Calculated properties

PET-OMat-S (machine-learned potential) gives a neutral tungsten antisite on the sulfur site (W_S) in a sheet of S2 W1 (in the sulfur-rich limit, using a cell of 36 atoms) a formation enthalpy of 8.66 eV. r²SCAN+rVV10 predicts that a neutral calcium vacancy (V_Ca) in Ca1 Cu1 P1 [P63/mmc, No. 194] (relative to the pure elements, supercell of 24 atoms) has a formation enthalpy of 3.82 eV. PBE predicts that a neutral Na-on-Ti antisite in O3-NaTiO2 [R-3m] (28-atom cell, from the pure elements) has a formation enthalpy of 0.65 eV. r²SCAN predicts that a neutral boron antisite on the gallium site (B_Ga) (site 2 of 5) in B1 Ga5 P6 [P3m1, No. 156] (relative to the pure elements, supercell of 36 atoms) has a formation enthalpy of 0.86 eV. PBEsol+D3(BJ) gives a neutral oxygen vacancy (V_O) (site 2 of 2) in Al1 Ga1 O3 [R32, No. 155] (relative to the pure elements, supercell of 40 atoms) (remark: doubtful: it includes the strain energy of another functional's geometry) a formation enthalpy of 6.68 eV. PBE gives a neutral germanium antisite on the silicon site (Ge_Si) in Ge7 Si1 [P-42m, No. 111] (-1.5% biaxial (001) strain, 32-atom supercell, Ge-rich conditions) a formation enthalpy of 0.08 eV. MACE-MPA-0 (machine-learned potential) predicts that a neutral gallium antisite on the arsenic site (Ga_As) in As1 Ga3 P2 [Imm2, No. 44] (relative to the pure elements, supercell of 30 atoms) has a formation enthalpy of 1.32 eV. LDA gives a neutral interstitial copper atom (Cu_i) in Mo1 S2 Se2 W1 [P3m1, No. 156] (relative to the pure elements, supercell of 24 atoms) (remark: doubtful: it includes the strain energy of another functional's geometry) a formation enthalpy of 0.89 eV. LDA predicts that a neutral selenium antisite on the tin site (Se_Sn) in S3 Se1 Sn1 Ti1 [P3m1, No. 156] (relative to the pure elements, supercell of 24 atoms) (remark: doubtful: it includes the strain energy of another functional's geometry) has a formation enthalpy of 1.60 eV. PET-OMat-S (machine-learned potential) gives a neutral Ti vacancy in TiH [Fm-3m] (54-atom cell, H-rich) a formation enthalpy of 0.52 eV. PBE predicts that a neutral aluminum antisite on the antimony site (Al_Sb) (next to 3 Al and 1 Ga) in Al1 Ga1 Sb2 [R3m, No. 160] (relative to the pure elements, supercell of 28 atoms) has a formation enthalpy of 2.20 eV. PBE+D3(BJ) predicts that a neutral copper vacancy (V_Cu) (site 3 of 3) in Cd1 Cu3 O4 [P3m1, No. 156] (relative to the pure elements, supercell of 32 atoms) (remark: doubtful: it includes the strain energy of another functional's geometry) has a formation enthalpy of 1.83 eV. r²SCAN gives a neutral oxygen vacancy (V_O) (next to 1 Ge, 1 Si and 1 Ti) in Ge1 O8 Si1 Ti2 [Immm, No. 71] (relative to the pure elements, supercell of 36 atoms) a formation enthalpy of 4.75 eV. PBE+D3(BJ) gives a neutral Te vacancy (site 2 of 6) in Sb2STe2 [P3m1] (45-atom cell, from the pure elements) (remark: doubtful: the cells may differ in a second way, such as a distortion that only some of them made, so their differences needn't come from the stated change) a formation enthalpy of 1.60 eV. r²SCAN predicts that a neutral Mo vacancy (8-fold site) in NbWMo2 [Cmm2] (36-atom cell, from the pure elements) (remark: doubtful: it includes the strain energy of another functional's geometry) has a formation enthalpy of 3.89 eV. SevenNet-0 (machine-learned potential) predicts that a neutral tin vacancy (V_Sn) (site 3 of 3) in Hf1 O8 Sn3 [Pmmm, No. 47] (relative to the pure elements, supercell of 24 atoms) has a formation enthalpy of 11.73 eV. r²SCAN gives a neutral germanium vacancy (V_Ge) in Ge2 Hf1 N8 Si3 [C2, No. 5] (relative to the pure elements, supercell of 28 atoms) (remark: doubtful) a formation enthalpy of 5.72 eV. r²SCAN+SOC gives a neutral tantalum antisite on the tungsten site (Ta_W) in C1 Ta1 W1 [P3m1, No. 156] (relative to the pure elements, supercell of 27 atoms) (remark: doubtful: it includes the strain energy of another functional's geometry) a formation enthalpy of -1.04 eV. LDA predicts that a neutral Se vacancy (site 1 of 4) in HfZrSe4 [P-3m1] (36-atom cell, from the pure elements) (remark: doubtful: it includes the strain energy of another functional's geometry) has a formation enthalpy of 3.21 eV. SevenNet-0+D3(BJ) (machine-learned potential) predicts that a neutral interstitial copper atom (Cu_i) in Ga2 Se1 Te1 [P-3m1, No. 164] (relative to the pure elements, supercell of 32 atoms) has a formation enthalpy of 0.82 eV. GFN1-xTB (tight binding) gives neutral interstitial silicon (Si_i) in 2H-Si (relative to the pure elements, supercell of 36 atoms) a formation enthalpy of 2.76 eV. MACE-MPA-0 (machine-learned potential) gives a neutral Li vacancy in layered LiTiO2 [R-3m] (28-atom cell, from the pure elements) a formation enthalpy of 1.11 eV. PET-MAD-S 1.6 (machine-learned potential) gives a neutral platinum vacancy (V_Pt) in a sheet of Pt1 Se2 (in the selenium-rich limit, using a cell of 36 atoms) a formation enthalpy of 2.38 eV. PBE predicts that a neutral aluminum antisite on the calcium site (Al_Ca) in cubic Laves phase CaAl2 (in the aluminum-rich limit, using a cell of 24 atoms) has a formation enthalpy of 0.60 eV.